DFT results

PW91 run on ordered Hf0.25Ti0.75Si (Pm), Pm-ordered, unlike-pair fraction 40% finished: density of states within about 0.4 eV of the Fermi energy = 0.381 states/eV per atom